DFT results

hexagonal CdSe, interstitial nickel atom
functional: DD-RSH-CAM
remark: a lower state may be missing; this method missed its lab check on levels
zero-phonon energy for hole capture at a centre of charge +1: 1.59 eV

fluorine adatom layer on the CoAl(110) surface exposing both aluminum and cobalt, supercell area of 0.91 nm²
functional: RPBE//rev-vdW-DF2
remark: not checked against measurements; the surface itself rearranges; may include the slab's own magnetism; the program warned about an electronic state
mean formation energy per adsorbate at 13.2 per nm², against F2(g): -3.26 eV

Hf0.5Zr0.5O2:(Sc,W) in the polar Pca2₁ phase, on 6.25% and 3.12% of cation sites respectively, zero pressure, one Zr15Hf14Sc2WO64 SQS
functional: r²SCAN+rVV10
average Bader charge of Sc: 2.13 e
average Bader charge of Hf: 2.73 e
average Bader charge of Zr: 2.69 e
average Bader charge of W: 3.14 e
average Bader charge of O: -1.34 e

the gas-phase reaction AsH2(hmds) → AsH2 + hmds, hmds: bis(trimethylsilyl)amido
functional: a collision-limit estimate on r²SCAN-D4//PBE0-D3(BJ)
remark: not checked against measurements
log10 of the upper-bound first-order rate constant (s⁻¹) in the high-pressure limit at 200 °C: -8.9
log10 of the upper-bound first-order rate constant (s⁻¹) in the high-pressure limit at 300 °C: -3.9
log10 of the upper-bound first-order rate constant (s⁻¹) in the high-pressure limit at 400 °C: -0.5

β-Si3N4(0001) with 6.0 surface NH2 and 6.0 surface NH species per square nanometre, reaction N-H* + Hf(NEtMe)4 → N-Hf(NEtMe)3* + HNEtMe (first ligand exchange), 1.50 nm² supercell
functional: HSE06-D3(BJ)//r²SCAN+rVV10
remark: r2SCAN+rVV10 missed its lab check on barriers; includes a rearrangement after desorption
overall barrier height, largest energy difference between any state and a later, higher one, counting desorption: 0.87 eV

monoclinic ZrO2 [#14], complex formed by oxygen-site chlorine and oxygen-site nitrogen, charge 0, on the O site with 3 Zr at 2.05 to 2.16 Å and the O site with 4 Zr at 2.15 to 2.27 Å, atom: Zr with 5 O at 2.05 to 2.21 Å, 1 N at 2.12 Å and 1 Cl at 2.44 Å, 2.1 Å from the defect
functional: r²SCAN
ground-state Bader charge of Zr: 2.54 e
Bader charge difference Δq of Zr (defective minus pristine crystal): -0.12 e

TiO2 (anatase, 8 f.u.) with 2 of the Ti sites occupied by Al and 1 of the O sites vacant, lowest arrangement found, (001) film at -2% biaxial strain, space group P1, the ideal anatase cell's axes a ≤ b, single domain at 0 K and fixed strain
functional: r²SCAN+rVV10 with PBEsol's Born charges and ε∞
remark: this method missed its lab check; the anatase cell is partly reconstructed; functionals give different forms of the anatase cell
minimum eigenvalue of the total (electronic + ionic) dielectric tensor: 20.6
intermediate principal static dielectric constant: 21.1
static relative permittivity εr (maximum principal value): 32.0

HF attack on a Zr(OH)3-OZr(OH)3 cluster representing ZrO2 with Zr–O bond rupture in aqueous medium, microsolvated by 3 extra waters, 1 mol/L etchant, metal binds the entering ligand first
functional: r²SCAN-D4/SMD//B3LYP-D4
remark: this method missed its lab check; the change with temperature is unreliable; the metal has fewer neighbors than in many solids, so may react far more easily than its film; the metal may hold too few waters; ωB97M-V's barriers on metals are below measured ones; forms with a further bridge, which can be much lower, were left out
log10 of the pseudo-first-order Eyring rate constant per bond in s⁻¹ at 80 °C and 1 mol/L etchant: 5.6

1L-MoS2 on polar 1L-CuBiP2S6, 2×2 top layer, 1×1 polar bottom layer strained to fit, its intrinsic dipole pointing to MoS2 above its Cu side
functional: r²SCAN+rVV10
remark: not checked against measurements
energy per unit area required to separate the layers: 17.23 meV/Å^2
vertical distance between the nearest atomic planes of adjacent layers: 3.270 Å
electrostatic potential difference (top vacuum minus bottom vacuum): 0.216 V
Δne (polar layer → MoS2): 2.23 ×10¹² cm⁻²

aqueous conversion of [Cd(C6H5N3)(H2O)5]²⁺ (octahedral, singlet, ligand bound by 1 ring N, protonated at ring N) to [Cd(C6H5N3)(H2O)4]²⁺ (trigonal bipyramidal, singlet, ligand bound by 1 ring N, protonated at ring N), balanced by liquid water; ligand, in any protonation state: benzotriazole
functional: PBE0-D3(BJ)/SMD//B3LYP-D4 with no outer waters
remark: not checked against measurements
standard Gibbs energy change at 25 °C: 8.5 kJ mol⁻¹

amorphous Ga2O3, O atom (neighbours Ga at 1.81 Å (which has 4 O), Ga at 1.96 Å (5 O), Ga at 2.07 Å (4 O); 2.69 Å from the defect) at interstitial H (charge -1; as H on metal; nearest metals Ga at 1.5 Å, Ga at 2.9 Å, Ga at 2.9 Å, Ga at 3.0 Å and Ga at 3.3 Å)
functional: HSE06 ΔSCF on r²SCAN geometries
remark: not checked against measurements; a learned potential made the glass; usually not the lowest form at this charge; without the cell's charged background, about 0.2 eV higher per unit of positive charge
EB(O 1s) − ⟨EB(O 1s, defect-free film)⟩: -0.82 eV

amorphous Al2O3 with 7.2 OH per nm², tricarbonyl(trimethylenemethane)ruthenium adsorbed on a full inhibitor layer of aniline (bound by aniline + OH* → C6H6N* + H2O; 4.5 per nm²), less one molecule per cell,, 1.11 nm² cell
functional: transition-state theory on ωB97M-V//r²SCAN+rVV10
remark: not checked against measurements; one patch of a glass that a learned potential made; the slab has a lower form; with estimated vibrations
log10 of the molecular desorption rate constant in s⁻¹ at 150 °C: 12.2

romarchite (SnO), interstitial tungsten atom
functional: HSE
remark: a lower state may be missing; this method missed its lab check
maximum stable charge state: 1 e
lowest stable defect charge state: 0.00 e

hcp Ru [P63/mmc], Zn migration by the vacancy mechanism, path: the lowest for long-range travel, on Ru's site, paired with a vacancy of Ru
functional: r²SCAN
remark: a rival form or path lies close; the same calculation in PBEsol missed its lab check
ΔP_min, lowest principal value of the transition-state elastic dipole tensor less the orientational average of the ground-state one (P > 0 for expansion): -1.1 eV
second-largest eigenvalue of the migration dipole tensor P_sad − ⟨Pgs⟩, ground state averaged over its orientations, positive sign for dilation: 0.5 eV
highest principal value of the activation elastic dipole tensor (saddle point minus orientation-averaged ground state, positive for expansion): 12.4 eV

the reaction MoO2I2* → MoOI2* + O* on Si-terminated Mo3Si(110)
functional: optB88-vdW//rev-vdW-DF2
remark: this method puts whole depositions too far uphill
energy change of the surface reaction, each species adsorbed on its own: 0.05 eV

HfCp(NMe2)3 adsorbed on bare rutile SnO2(110), coverage 0.78 per nm², reacted: split into HfC9H17N2 (on O) and C2H6N (on Sn), 1 Hf-N bond opened
functional: r²SCAN+rVV10
remark: not checked against measurements; depends on the slab's thickness; other products may be lower
reactive adsorption energy relative to the gas-phase molecule (negative = exothermic): -3.19 eV